mBEEF predicts that monoclinic NbVP$_8$ [C2, #5] (remark: doubtful: it includes the strain energy of another functional's geometry) has a VP$_4$–NbP$_4$ mixing energy (C2/c endmembers as reference) of 15.73 meV atom⁻¹.